rev-vdW-DF2 run on K4HgP2 in R-3m finished: calculated lowest direct band-gap energy E_dir = 0.963 eV
PBEsol run on hafnium carbide in R3m finished: calculated lowest direct band-gap energy E_dir = 0.709 eV
PBEsol run on InAl2N3 in Cc, (001) in-plane biaxial strain of -2.25% finished: calculated lowest direct band-gap energy E_dir = 2.253 eV
PBE run on KLaTi2O6 in P4/mmm finished: calculated lowest direct band-gap energy E_dir = 2.140 eV
rVV10 run on Mo4SSe7 in Pm, +2% uniaxial deformation along [100] finished: calculated lowest direct band-gap energy E_dir = 1.078 eV
r2SCAN run on Sn3Si2 in Cm finished: calculated lowest direct band-gap energy E_dir = 0.512 eV
HSE06 run on GeSc2SeTe3 in Imm2 finished: calculated lowest direct band-gap energy E_dir = 1.033 eV
GW (G0W0 from PBE) run on InAlO3 in P63/mmc finished: calculated lowest direct band-gap energy E_dir = 4.432 eV